First-principles data

| Compound | Symmetry | System | measured | Functional | Result |
|---|---|---|---|---|---|
| orthorhombic ClF₅Ti₂ | #38 | - | - | r2SCAN+rVV10 | magnetic moment 0.0 μB per atom |
| triclinic Cs₃NiO₆ | #2 | - | - | a learned potential, on a structure that the potential relaxed and DFT didn't | volume of the MLFF-optimized structure without DFT optimization 22.23 Å³ per atom; MLFF formation energy E_form of the MLFF-optimised structure without DFT re-optimisation -1.088 eV per atom; machine-learned force field energy above the hull of competing phases (MLFF-optimised geometry, not optimised by DFT) 30 meV atom⁻¹ |
| cubic CrSi | #221 | nonmagnetic calculation | CrSi (B20, P213): density 5.38 g/cm³ | PBE | ρ 5.63 g/cm3; cohesive energy per atom 4.36 eV per atom; DOS(EF) 1.91 per eV per atom |
| monoclinic CdHg₂O₂ | #12 | - | - | r2SCAN+rVV10 | ρ 11.01 g/cm3; signed distance to the hull of all other phases (positive above) 10 meV atom⁻¹; cohesive energy per atom 2.41 eV per atom |